Calculated properties

We ran transition-state theory on r2SCAN+rVV10 (no better than guessing on published processes) on the initial uptake of HfCl4 with no inhibitor on amorphous WO3 with 4.1 OH per nm² (a model of tungsten's native oxide) versus amorphous SiO2 with 4.1 OH per nm² (precursor at 10 Pa) (remark: this method missed its lab check on sticking probabilities; first steps on ideal surfaces, not a film's selectivity; one patch of a glass that a learned potential made; the slab has a lower form; this approach missed its lab check on selectivity) and found that its log10 of the uptake rate on oxidised W over that on SiO2 at 150 °C is 0.0, its log10 of the uptake rate on oxidised W over that on SiO2 at 250 °C is 0.0 and its log10 of the uptake rate on oxidised W over that on SiO2 at 350 °C is 0.0.